DFT results

monoclinic Fe₆Co₄MnNi (C2/m) / r²SCAN / density of states within about 0.4 eV of the Fermi level: 0.546 states/eV per atom / spin polarisation near the Fermi level: -47.12 % / largest spin moment on one atom: 3.061 μB
trigonal W₃MoS₄Te₄ (P3m1), biaxially strained by -1% in the (0001) plane / r2SCAN+D3(BJ) / volume: 21.1 Å³ per atom
trigonal Mo₄S₃SeTe₄ (P3m1) / rVV10 / energy of formation: -0.32 eV per atom
NaNbO3 (P4mm) / sX-LDA / theoretical band gap: 2.95 eV [observed: NaNbO3 (Pbcm): band gap 3.4 eV (photoconductivity)]